Simulation summary

## intermetallic ScAl (Pm-3m), disorder due to antisite defects, long-range order parameter 0.00, where 1 is ordered and 0 random, begun with parallel moments
PBEsol results
remark: the lattice partly rebuilt itself on relaxing; a cell changed shape, which a film might not allow; relaxed without spin
approximate relative contribution of scandium to the PDOS at E$_{F}$: 94 %
approximate relative contribution of aluminum to the PDOS at E$_{F}$: 6 %

## Ta (Im-3m), Sb randomly substituted for Ta, 3.0 per 100 lattice sites
r2SCAN on PBEsol geometries results
approximate relative contribution of tantalum to the PDOS at E$_{F}$: 100 %
approximate relative contribution of antimony to the PDOS at E$_{F}$: 0.0 %

## Ru (P6$_{3}$/mmc), Ga randomly substituted for Ru, 12.0 per 100 lattice sites
r2SCAN on PBEsol geometries results
approximate relative contribution of ruthenium to the PDOS at E$_{F}$: 98 %
approximate relative contribution of gallium to the PDOS at E$_{F}$: 2 %

## Cu (Fm-3m), randomly placed Nb atoms on Cu sites, 2.9 per 100 lattice sites
r2SCAN on PBEsol geometries results
approximate relative contribution of copper to the PDOS at E$_{F}$: 85 %
approximate relative contribution of niobium to the PDOS at E$_{F}$: 15 %

## Ir (Fm-3m), randomly placed Mo atoms on Ir sites, 2.9 per 100 lattice sites
r2SCAN on PBEsol geometries results
approximate relative contribution of iridium to the PDOS at E$_{F}$: 98 %
approximate relative contribution of molybdenum to the PDOS at E$_{F}$: 2 %

## W (Im-3m), Nb randomly substituted for W, 25.0 per 100 lattice sites
r2SCAN on PBEsol geometries results
approximate relative contribution of tungsten to the PDOS at E$_{F}$: 73 %
approximate relative contribution of niobium to the PDOS at E$_{F}$: 27 %

## titanium silicide (TiSi$_{2}$) (Fddd), Cl randomly substituted for Si, 11.9 per 100 lattice sites, or 18% of the Si sites
r2SCAN on PBEsol geometries results
approximate relative contribution of titanium to the PDOS at E$_{F}$: 79 %
approximate relative contribution of silicon to the PDOS at E$_{F}$: 17 %
approximate relative contribution of chlorine to the PDOS at E$_{F}$: 5 %

## NiSi (Pnma), randomly placed Ti atoms on Ni sites, 3.1 per 100 lattice sites, or 6% of the Ni sites
r2SCAN on PBEsol geometries results
approximate relative contribution of nickel to the PDOS at E$_{F}$: 69 %
approximate relative contribution of silicon to the PDOS at E$_{F}$: 17 %
approximate relative contribution of titanium to the PDOS at E$_{F}$: 14 %